## tetragonal Fe2PdPt (P4/mmm, tetragonal)
DFT-PBEsol results
mean density of states in a window of roughly ±0.2 eV centred on EF: 0.662 states/eV per atom
average Fermi velocity: 4.677 10⁵ m/s
spin polarization around the Fermi energy: -50.93 %
largest local magnetic moment (spin contribution): 2.913 Bohr magnetons